DFT results

Crystal  Case  Functional  Remark  ¹⁷O quadrupolar coupling constant C_Q [MHz]  EFG asymmetry parameter η
low-density non-crystalline InGaZnO$_4$ (mass density 4.75 g/cm³)  O atom (neighbours Zn at 1.89 Å (which has 3 O), Ga at 1.92 Å (4 O), Ga at 2.13 Å (5 O), In at 2.22 Å (5 O); 1.81 Å from the defect) at an O vacancy (charge +2; the missing O was bonded to 1 In, 1 Ga and 2 Zn; nearest metals Zn at 2.0 Å, Ga at 2.1 Å, Zn at 2.1 Å, In at 2.9 Å and Zn at 3.1 Å)  HSE06 on r2SCAN geometries  such values missed their lab check; a learned potential made the glass  -1.96  0.83